Computed values

[r2SCAN meta-GGA] Y2AgSn [Fm-3m]: elastic stiffness constant C44 = 41.05 GPa, VRH Poisson's ratio = 0.328, polycrystalline longitudinal sound velocity = 4.032 km/s, aggregate shear-wave velocity VS = 2.039 km/s, θD from the mean sound velocity = 232.3 K
[PET-OMAD-S (machine-learned potential)] ScIn2AlN4 [R-3m]: elastic stiffness constant C44 = 94.99 GPa, VRH Poisson's ratio = 0.270, polycrystalline longitudinal sound velocity = 7.185 km/s, aggregate shear-wave velocity VS = 4.034 km/s, θD from the mean sound velocity = 598.5 K
[DFT (PBEsol)] HfTiMoZn [F-43m]: elastic stiffness constant C44 = 49.13 GPa, Drude plasma energy ħω_p averaged over directions = 4.436 eV, direction-averaged ρλ = 8.879 10⁻¹⁶ Ω m², VRH Poisson's ratio = 0.386, polycrystalline longitudinal sound velocity = 4.558 km/s, aggregate shear-wave velocity VS = 1.966 km/s
[PET-MAD-S 1.6 (machine-learned potential)] Mg3Cu3Ge [R-3m]: elastic stiffness constant C44 = 30.72 GPa, VRH Poisson's ratio = 0.290, polycrystalline longitudinal sound velocity = 4.915 km/s, aggregate shear-wave velocity VS = 2.673 km/s, θD from the mean sound velocity = 350.2 K
[PET-OMat-S (machine-learned potential)] GeTi2SiSb2 [P-4m2]: elastic stiffness constant C44 = 89.69 GPa, VRH Poisson's ratio = 0.203, polycrystalline longitudinal sound velocity = 5.642 km/s, aggregate shear-wave velocity VS = 3.445 km/s, θD from the mean sound velocity = 427.3 K
[PET-MAD-S 1.6 (machine-learned potential)] CsK2BiF6 [R3]: elastic stiffness constant C44 = 7.10 GPa, VRH Poisson's ratio = 0.362, polycrystalline longitudinal sound velocity = 3.001 km/s, aggregate shear-wave velocity VS = 1.395 km/s, θD from the mean sound velocity = 167.4 K
[MACE-MPA-0 (machine-learned potential)] VZnGa2 [P4/mmm]: elastic stiffness constant C44 = 46.53 GPa, VRH Poisson's ratio = 0.304, polycrystalline longitudinal sound velocity = 4.762 km/s, aggregate shear-wave velocity VS = 2.526 km/s, θD from the mean sound velocity = 345.0 K
[DFT (PBEsol)] LiCuTe [F-43m]: elastic stiffness constant C44 = 30.25 GPa, VRH Poisson's ratio = 0.311, polycrystalline longitudinal sound velocity = 3.888 km/s, aggregate shear-wave velocity VS = 2.036 km/s, θD from the mean sound velocity = 252.3 K
[GFN1-xTB (tight binding)] Ga4BAs5 [I-4]: elastic stiffness constant C44 = 47.38 GPa, VRH Poisson's ratio = 0.266, empirical-model Hv = 5.729 GPa, polycrystalline longitudinal sound velocity = 4.795 km/s, aggregate shear-wave velocity VS = 2.709 km/s, θD from the mean sound velocity = 323.4 K
[rVV10] Bi4P2Se3 [P-3m1]: elastic stiffness constant C44 = 30.99 GPa, VRH Poisson's ratio = 0.236
[SevenNet-0 (machine-learned potential)] CaOs2Al3 [P4/mmm]: elastic stiffness constant C44 = 40.91 GPa, VRH Poisson's ratio = 0.382, polycrystalline longitudinal sound velocity = 4.600 km/s, aggregate shear-wave velocity VS = 2.009 km/s, θD from the mean sound velocity = 264.2 K
[MACE-MPA-0 (machine-learned potential)] CuIn4P4Se [R3m]: elastic stiffness constant C44 = 19.11 GPa, VRH Poisson's ratio = 0.310, polycrystalline longitudinal sound velocity = 4.355 km/s, aggregate shear-wave velocity VS = 2.285 km/s, θD from the mean sound velocity = 258.2 K
[PET-OMAD-S (machine-learned potential)] Ba4AsBiO [I4mm]: elastic stiffness constant C44 = 14.51 GPa, VRH Poisson's ratio = 0.295, polycrystalline longitudinal sound velocity = 3.020 km/s, aggregate shear-wave velocity VS = 1.629 km/s, θD from the mean sound velocity = 166.0 K
[PET-OMat-S (machine-learned potential)] Sn3Ge2Si [P3m1]: elastic stiffness constant C44 = 26.60 GPa, VRH Poisson's ratio = 0.238, empirical-model Hv = 4.483 GPa, polycrystalline longitudinal sound velocity = 4.159 km/s, aggregate shear-wave velocity VS = 2.437 km/s, θD from the mean sound velocity = 260.9 K
[SevenNet-0+D3(BJ) (machine-learned potential)] RbAuF6 [R-3]: elastic stiffness constant C44 = 4.52 GPa, VRH Poisson's ratio = 0.325, polycrystalline longitudinal sound velocity = 2.339 km/s, aggregate shear-wave velocity VS = 1.190 km/s, θD from the mean sound velocity = 155.4 K
[HISS] Ag2CuVTe4 [P-42m]: elastic stiffness constant C44 = 9.08 GPa, VRH Poisson's ratio = 0.286, polycrystalline longitudinal sound velocity = 2.476 km/s, aggregate shear-wave velocity VS = 1.356 km/s, θD from the mean sound velocity = 142.3 K